Computed values

At the DFT-PBEsol level, tetragonal O4SbY (space group I41/amd, tetragonal) (remark: without LO-TO splitting) shows a highest-frequency Γ mode without LO–TO splitting of 795 1/cm.

At the DFT-r2SCAN level, TiCoZn (space group Cmcm) (remark: without LO-TO splitting) shows a highest-frequency Γ mode without LO–TO splitting of 305 1/cm.

According to DFT-PBEsol, cubic AuCaInLa (space group F-43m, cubic) (remark: without LO-TO splitting) has a highest-frequency Γ mode without LO–TO splitting of 167 1/cm.

According to r2SCAN+rVV10, tetragonal H2Kr (space group P42/mnm, tetragonal) (remark: without LO-TO splitting) has a highest-frequency Γ mode without LO–TO splitting of 4425 1/cm.

At the DFT-PBEsol level, cubic BeTe4Zn3 (space group P-43m, cubic) (biaxially strained by -1.5% in the (001) plane) (remark: without LO-TO splitting) shows a highest-frequency Γ mode without LO–TO splitting of 442 1/cm.

According to DFT-PBEsol, NbNi2In (space group Fm-3m) (remark: without LO-TO splitting) has a highest-frequency Γ mode without LO–TO splitting of 196 1/cm.

At the DFT-r2SCAN level, half-Heusler RuTeZr (uniaxially strained by +2.4% along [111]) (remark: without LO-TO splitting) shows a highest-frequency Γ mode without LO–TO splitting of 210 1/cm.

According to MACE-MPA-0 (machine-learned potential), monoclinic Ag2In2Se3Te (space group C2, monoclinic) (remark: without LO-TO splitting) has a highest-frequency Γ mode without LO–TO splitting of 185 1/cm.

At the DFT-HSE06 level, MgSc2Pd3 (space group P4/mmm) (remark: without LO-TO splitting) shows a highest-frequency Γ mode without LO–TO splitting of 276 1/cm.

At the PET-OMAD-S (machine-learned potential) level, orthorhombic P2ScY2Zr (space group Immm, orthorhombic) (+1.6% biaxial strain parallel to (001), zero out-of-plane strain) (remark: without LO-TO splitting) shows a highest-frequency Γ mode without LO–TO splitting of 262 1/cm.

At the DFT-PBEsol level, hexagonal AsNa2PRb4 (space group P-6m2, hexagonal) (lattice fixed to that of K4Na2PAs) (remark: without LO-TO splitting) shows a highest-frequency Γ mode without LO–TO splitting of 181 1/cm.

According to SevenNet-l3i5 (machine-learned potential), Ru2ZnAl3 (space group Cmmm) (remark: without LO-TO splitting) has a highest-frequency Γ mode without LO–TO splitting of 345 1/cm.

According to MACE-MPA-0 (machine-learned potential), Mg2Zn4S5Se (space group Pmm2) (remark: without LO-TO splitting) has a highest-frequency Γ mode without LO–TO splitting of 307 1/cm.

According to DFT-PBEsol, Zn4S3Se (space group P-4m2) (at 8 GPa) (remark: without LO-TO splitting) has a highest-frequency Γ mode without LO–TO splitting of 361 1/cm.

At the DFT-PBEsol level, orthorhombic ordered In0.5Al0.5Sb (space group Pmm2, orthorhombic) (remark: without LO-TO splitting) shows a highest-frequency Γ mode without LO–TO splitting of 317 1/cm.

At the DFT-PBEsol level, tetragonal Cu2NaSe4V (space group P-42m, tetragonal) (lattice fixed to that of AgCu2VSe4) (remark: without LO-TO splitting) shows a highest-frequency Γ mode without LO–TO splitting of 365 1/cm.

At the DFT-PBEsol level, tetragonal Hf2Mg2Zr (space group I4/mmm, tetragonal) (remark: without LO-TO splitting) shows a highest-frequency Γ mode without LO–TO splitting of 249 1/cm.

At the PET-MAD-S 1.6 (machine-learned potential) level, tetragonal Co3IrNb4 (space group I4/mmm, tetragonal) (uniaxially strained by -1.5% along [110]) (remark: without LO-TO splitting) shows a highest-frequency Γ mode without LO–TO splitting of 281 1/cm.

At the DFT-HSE06 level, orthorhombic Ga2W (space group Cmcm, orthorhombic) (remark: without LO-TO splitting) shows a highest-frequency Γ mode without LO–TO splitting of 280 1/cm.

According to MACE-MPA-0 (machine-learned potential), tetragonal CuLa2LiO2Se2 (space group P-4m2, tetragonal) (remark: without LO-TO splitting) has a highest-frequency Γ mode without LO–TO splitting of 450 1/cm.

According to DFT-PBEsol, TiCrNiAl (space group F-43m) (remark: without LO-TO splitting) has a highest-frequency Γ mode without LO–TO splitting of 334 1/cm.

According to DFT-HSE06, Fe5In (space group P-3m1) (remark: without LO-TO splitting) has a highest-frequency Γ mode without LO–TO splitting of 294 1/cm.

According to DFT-PBEsol, rhombohedral IrLiSe2 (space group R-3m, rhombohedral) (biaxially strained by -3% in the (11-20) plane) (remark: without LO-TO splitting) has a highest-frequency Γ mode without LO–TO splitting of 249 1/cm.

At the DFT-r2SCAN level, monoclinic In3S3Sb (space group Cm, monoclinic) (remark: without LO-TO splitting) shows a highest-frequency Γ mode without LO–TO splitting of 341 1/cm.